Crystal; Method; Remark; Result
amorphous Ge59Si41 oxide; r2SCAN+rVV10; a learned potential made the glass; "material density 3.083 g cm⁻³; Young's modulus 50.3 GPa; average number of nearest neighbors per cation 4.04; bond length (mean) 1.698 angstrom; formation energy E_f -2.22 eV/atom"
amorphous Hf77Al23 oxynitride with 19% N; r2SCAN+rVV10; a learned potential made the glass; "material density 8.550 g cm⁻³; Young's modulus 162 GPa; average number of nearest neighbors per cation 5.70; bond length (mean) 2.061 angstrom; formation energy E_f -3.20 eV/atom"
a-La2O3-TiO2-TeO2 (20.5 mol% La2O3 and 15.7 mol% TiO2, balance TeO2); r2SCAN+rVV10; a learned potential made the glass; "material density 5.442 g cm⁻³; Young's modulus 51.5 GPa; average number of nearest neighbors per cation 5.23; bond length (mean) 2.222 angstrom; formation energy E_f -2.29 eV/atom"
amorphous Fe59Co18Nb16P7; DFT (r2SCAN); a learned potential made the glass; "material density 7.929 g cm⁻³; average number of nearest neighbors per atom 12.6; bond length (mean) 2.634 angstrom; formation energy E_f 0.00898 eV/atom"
a-MgO-Al2O3-HfO2 (22.9 mol% HfO2 and 20.5 mol% Al2O3, balance MgO); r2SCAN+rVV10; a learned potential made the glass; "material density 4.710 g cm⁻³; Young's modulus 138 GPa; average number of nearest neighbors per cation 4.94; bond length (mean) 1.974 angstrom; formation energy E_f -3.22 eV/atom"
a-Al2O3-MgO (34.2 mol% Al2O3, balance MgO); r2SCAN+rVV10; a learned potential made the glass; "material density 2.995 g cm⁻³; Young's modulus 136 GPa; average number of nearest neighbors per cation 4.55; bond length (mean) 1.910 angstrom; formation energy E_f -3.08 eV/atom"
amorphous Cu62W27Al11; DFT (r2SCAN); a learned potential made the glass; "material density 11.45 g cm⁻³; average number of nearest neighbors per atom 12.3; bond length (mean) 2.653 angstrom; formation energy E_f 0.200 eV/atom"
a-Ga15Si13Te72; r2SCAN+rVV10; a learned potential made the glass; "material density 5.060 g cm⁻³; Young's modulus 21.6 GPa; average number of nearest neighbors per atom 2.78; bond length (mean) 2.645 angstrom; formation energy E_f -0.0787 eV/atom"
a-Al0.76Ba0.14Hf0.1O1.48; r2SCAN+rVV10; a learned potential made the glass; "material density 4.278 g cm⁻³; Young's modulus 119 GPa; average number of nearest neighbors per cation 5.08; bond length (mean) 2.069 angstrom; formation energy E_f -3.32 eV/atom"
B20Co13Fe55Si12 amorphous alloy; DFT (r2SCAN); a learned potential made the glass; "material density 7.057 g cm⁻³; average number of nearest neighbors per atom 11.9; bond length (mean) 2.447 angstrom; formation energy E_f -0.0640 eV/atom"
a-Ta0.86Zn0.14O2.29; r2SCAN+rVV10; a learned potential made the glass; "material density 7.395 g cm⁻³; Young's modulus 91.0 GPa; average number of nearest neighbors per cation 5.51; bond length (mean) 1.966 angstrom; formation energy E_f -2.91 eV/atom"
amorphous Ge40S33Te27; r2SCAN+rVV10; a learned potential made the glass; "material density 4.278 g cm⁻³; Young's modulus 25.1 GPa; average number of nearest neighbors per atom 2.79; bond length (mean) 2.447 angstrom; formation energy E_f -0.110 eV/atom"